DFT results

When CoPdGeSi3 [R3m, no. 160] is calculated with DFT-PBEsol, the volume is 15 Å³ per atom.

We ran vdW-DF on intermetallic CoPt12Pd3 [P4/mmm, no. 123] and found that its total magnetic moment per atom is 0.3 Bohr magnetons per atom.

When K2NaYCl6 [R-3] (+3% biaxial strain in the (0001) plane) is calculated with SevenNet-0 (machine-learned potential), the volume is 31 Å³ per atom.

When ordered MnGa0.5Al0.5 [P4/mmm, no. 123] is calculated with DFT-PBEsol, the K0 is 168 GPa.